Calculated properties

LiMgH₃(112̄0) surface [R3c] (slab thickness = 9.9 Å) was studied in PBE+D3, where its electron affinity χ equals 2.46 eV. Within GGA-PBEsol, lead at the silver position (PbAg) (site 5 of 5) in Ag₅HgSn₂ [Pm] (doped with 10% lead) is found to have a density of states N(E) averaged over approximately EF ± 0.4 eV of 0.335 states/eV per atom. Within r2SCAN+D3(BJ), CdHgSTe [P3m1] (remark: doubtful: it includes the strain energy of another functional's geometry) is found to have a formation energy from the elements of -0.36 eV atom⁻¹. stannic oxide [P3₂21] was studied in HSE06@PBE, where its calculated E_gap equals 3.42 eV. In the lab, SnO2 (tetragonal, P42/mnm) shows a band gap of 3.54 eV (300 K). Within GGA-PBEsol, AlInCO(112̄0) surface [P3m1] (slab thickness = 6.9 Å) is found to have a surface energy γ of 0.60 J/m^2. Within GGA-PBE, α-quartz silicon dioxide(0001) surface (slab thickness = 9.2 Å) is found to have a surface energy γ of 2.17 J/m^2. Experiment gives SiO2 (quartz, P3121) a mean surface energy of 0.78 J/m² (powder). Within r2SCAN+rVV10, a sheet of BN [P-6m2] (2 layers) is found to have an energy of cleavage of 0.39 J/m^2. Within MACE-MPA-0 (machine-learned potential), MnCoNi₂B₂ [Fmm2] is found to have a bulk modulus of 196 GPa.